DFT results

NiPtSi2 [P2_1, monoclinic] (biaxially strained by +3% in the (001) plane) was studied in CHGNet 0.3.0 (machine-learned potential), where its volume per atom equals 14.1 Å³ per atom.

antiperovskite Cr3GaN [Pm-3m] (-3.6% biaxial strain in the (001) plane) was studied in r²SCAN, where its volume per atom equals 10.4 Å³ per atom.

HfVSe4 [P2/m] (on the lattice of HfTaSe4) was studied in LDA, where its magnetic moment equals 0.17 Bohr magnetons per atom.

Within PBEsol, AlAsInSb [Pmm2, orthorhombic] is found to have a volume per atom of 28.4 Å³ per atom.

Within MACE-MPA-0 (machine-learned potential), Cl3RbV [P6_3/mmc, hexagonal] is found to have a wavenumber of the lowest-lying optical phonon at the Brillouin zone centre (negative if imaginary) of 19.12 cm⁻¹.

In the lab, SrCO3 (Pnma) shows a formation enthalpy of -1220.1 kJ/mol (298 K). SrCO3 (strontium carbonate) [Pnma, orthorhombic] was studied in SevenNet-l3i5 (machine-learned potential), where its formation energy equals -2.28 eV/atom.

FeMnNi3Pd3 [P-4m2, tetragonal] (-0.5% [110] uniaxial strain) was studied in SevenNet-0 (machine-learned potential), where its strain energy per atom equals 0.151 meV per atom and its applied uniaxial stress (σ > 0 for tension) equals -0.741 GPa.

Al5As2P3 [R3m, rhombohedral] (+4.5% biaxial strain in (0001), no Poisson relaxation) was studied in PBEsol, where its directionally averaged hole effective mass (harmonic mean) equals 0.271 m0, its strain energy per atom equals 48.31 meV per atom and its ⟨σ_∥⟩ (tension positive) equals 7.341 GPa.